{"compound": "La2Ni4ZnSi3", "space_group": "P-4m2", "method": "r2SCAN", "real permittivity ε′ at 633 nm": -2.2, "dielectric loss factor ε″ at 633 nm wavelength": 18}
{"compound": "CoNiRhIr", "space_group": "R3m", "system": "193Ir Mössbauer effect", "method": "r2SCAN", "chemical isomer shift of Ir relative to iridium metal [mm/s]": 0.68}
{"compound": "YAgBi2S5", "space_group": "Cmc21", "method": "r2SCAN shifted to the HSE06 gap + SOC", "computed absorption edge offset above E_g [eV]": 0.36, "direct absorption edge (α = 10 μm⁻¹) [eV]": 2.35, "direct absorption coefficient at 589 nm [per μm]": 5.1, "ideal solar cell efficiency for a 0.5 μm thick absorber with direct absorption only [%]": 24.3}
{"compound": "RbCaNpCl6", "space_group": "P-31c", "method": "r2SCAN+U", "mean Rb Bader volume [Å³]": 30.0, "mean Ca Bader volume [Å³]": 13.2, "mean Np Bader volume [Å³]": 21.5, "mean Cl Bader volume [Å³]": 37.4}
{"compound": "Li2LaYSe4", "space_group": "P2/m", "method": "HSE06", "computed bandgap energy [eV]": 2.38}
{"compound": "FrTaTeO6", "space_group": "P312", "method": "r2SCAN + SOC", "r2SCAN E_g w/ SOC [eV]": 2.59}
{"compound": "CuAlW2O8", "space_group": "P2/c", "method": "HSE06", "computed smallest valence-to-conduction band separation at the same k-point [eV]": 1.89, "computed E_g^SOC [eV]": 1.68, "computed direct band gap with SOC [eV]": 1.84}
{"compound": "KRh2As2", "space_group": "I4/mmm", "method": "r2SCAN", "shear modulus of elasticity [GPa]": 32.0, "elastic modulus (E) [GPa]": 79.9, "Poisson's coefficient ν": 0.25, "calculated density [g cm⁻³]": 6.11, "incompressibility K [GPa]": 45.9, "A^U": 2.1}